CuAgZnSiSe₄ (I4̄) was studied in PET-OMat-S (machine-learned potential), where its formation energy equals -0.37 eV/atom.

Ta₂VCN₂ (Ama2) was studied in SevenNet-l3i5 (machine-learned potential), where its shear modulus (Hill average) equals 89.05 GPa, its Young's modulus (Hill average) equals 242.3 GPa, its Poisson's ratio (Hill average) equals 0.361, its longitudinal speed of sound in a polycrystal equals 5.995 km/s, its transverse speed of sound in a polycrystal equals 2.799 km/s and its elastic Debye temperature equals 421.5 K.

LiSrZrAu (F4̄3m) was studied in MS2, where its computed band gap equals 0.00 eV.

Ba₃Pb₂SnS₆ (C2) was studied in DFT-PBEsol, where its volume equals 28.5 Å³/atom.